Calculated properties

formula & space group & system & functional & remark & result \\
\hline
rutile GeO2 & P42/mnm & vacancy of O next to a vacancy of O, charge +1, spin 1/2, about C2h symmetry, nucleus: O with 3 Ge at 1.87 to 1.88 Å, 4.36 Å from the atom with the most spin, mean of 4 alike & DD-PBE0 on HSE06 geometries & - & ¹⁷O isotropic hyperfine coupling constant -5.05 MHz; ¹⁷O anisotropic HFCC A$_{aniso}$ (A∥ = A$_{iso}$ + 2A_aniso) -0.75 MHz; ¹⁷O quadrupolar coupling constant C$_{Q}$ 7.91 MHz; ∫(ρ↑ − ρ↓) dV over the atom's Voronoi cell 0.004 electrons \\
monoclinic hafnium oxide & P2$_{1}$/c & Lu incorporated on the Hf sublattice complexed with Y incorporated on the Hf sublattice, charge -1, spin 1/2, about C1 symmetry, nucleus: O with 2 Hf at 1.99 to 2.11 Å and 1 Y at 2.17 Å, 2.92 Å from the atom with the most spin & PBEsol on HSE06 geometries & this charge is never the stable one & ¹⁷O isotropic hyperfine coupling constant -4.30 MHz; ¹⁷O anisotropic HFCC A$_{aniso}$ (A∥ = A$_{iso}$ + 2A_aniso) -7.41 MHz; ¹⁷O quadrupolar coupling constant C$_{Q}$ -1.13 MHz; ∫(ρ↑ − ρ↓) dV over the atom's Voronoi cell 0.048 electrons \\
alpha-alumina & R$\bar{3}$c & La incorporated on the Al sublattice complexed with Y incorporated on the Al sublattice, charge -1, spin 1/2, about C1 symmetry, nucleus: O with 2 Al at 1.78 to 1.93 Å, 1 Y at 2.08 Å and 1 La at 2.34 Å, 2.08 Å from the atom with the most spin & PBEsol on HSE06 geometries & - & ¹⁷O isotropic hyperfine coupling constant -1.32 MHz; ¹⁷O anisotropic HFCC A$_{aniso}$ (A∥ = A$_{iso}$ + 2A_aniso) -2.36 MHz; ¹⁷O quadrupolar coupling constant C$_{Q}$ -4.05 MHz; ∫(ρ↑ − ρ↓) dV over the atom's Voronoi cell 0.053 electrons \\
β-gallium oxide & - & Cd incorporated on the Ga sublattice, charge +1, spin 1, on the Ga site with 6 O at a mean 2.00 Å, about Cs symmetry, nucleus: O with 2 Ga at 1.83 Å and 1 Cd at 2.06 Å, 3.14 Å from the atom with the most spin & PBEsol on HSE06 geometries & - & ¹⁷O isotropic hyperfine coupling constant -18.1 MHz; ¹⁷O anisotropic HFCC A$_{aniso}$ (A∥ = A$_{iso}$ + 2A_aniso) -11.6 MHz; ¹⁷O quadrupolar coupling constant C$_{Q}$ 7.83 MHz; ∫(ρ↑ − ρ↓) dV over the atom's Voronoi cell 0.145 electrons \\
HfZrO4 & Pc & Sr on Hf's site next to Sr on Hf's site, polar orthorhombic phase, Hf and Zr in alternate (001) planes, charge -1, spin 1/2, about C1 symmetry, nucleus: O with 1 O at 2.06 Å, 1 Hf at 2.11 Å, 1 Zr at 2.11 Å and 1 Sr at 2.28 Å, with the most spin & PBEsol on HSE06 geometries & this charge is never the stable one & ¹⁷O isotropic hyperfine coupling constant -42.9 MHz; ¹⁷O anisotropic HFCC A$_{aniso}$ (A∥ = A$_{iso}$ + 2A_aniso) -77.9 MHz; ¹⁷O quadrupolar coupling constant C$_{Q}$ -7.16 MHz; ∫(ρ↑ − ρ↓) dV over the atom's Voronoi cell 0.492 electrons \\
monoclinic zirconia & P2$_{1}$/c & Ba incorporated on the Zr sublattice, charge -1, spin 1/2, about C1 symmetry, nucleus: O with 1 O at 2.05 Å and 4 Zr at 2.14 to 2.74 Å, with the most spin & r2SCAN on HSE06 geometries & this charge is never the stable one; in a test radical the isotropic part was over 25% off the all-electron value & ¹⁷O isotropic hyperfine coupling constant -109 MHz; ¹⁷O anisotropic HFCC A$_{aniso}$ (A∥ = A$_{iso}$ + 2A_aniso) -81.5 MHz \\
alpha-quartz silica & P3$_{2}$21 & S incorporated on the O sublattice complexed with interstitial O, charge -1, spin 1/2, about C1 symmetry, nucleus: O with 2 Si at 1.62 Å, 2.77 Å from the atom with the most spin & PBEsol on HSE06 geometries & this charge is never the stable one & ¹⁷O isotropic hyperfine coupling constant -8.10 MHz; ¹⁷O anisotropic HFCC A$_{aniso}$ (A∥ = A$_{iso}$ + 2A_aniso) -3.29 MHz; ¹⁷O quadrupolar coupling constant C$_{Q}$ -5.56 MHz; ∫(ρ↑ − ρ↓) dV over the atom's Voronoi cell 0.025 electrons \\
hafnium silicate & I4$_{1}$/amd & Co incorporated on the Hf sublattice, charge 0, spin 5/2, about Cs symmetry, nucleus: O with 1 Si at 1.64 Å, 1 Co at 2.12 Å and 1 Hf at 2.22 Å, 2.12 Å from the atom with the most spin & PBEsol on HSE06 geometries & - & ¹⁷O isotropic hyperfine coupling constant -14.0 MHz; ¹⁷O anisotropic HFCC A$_{aniso}$ (A∥ = A$_{iso}$ + 2A_aniso) -2.34 MHz; ¹⁷O quadrupolar coupling constant C$_{Q}$ 3.08 MHz; ∫(ρ↑ − ρ↓) dV over the atom's Voronoi cell 0.128 electrons \\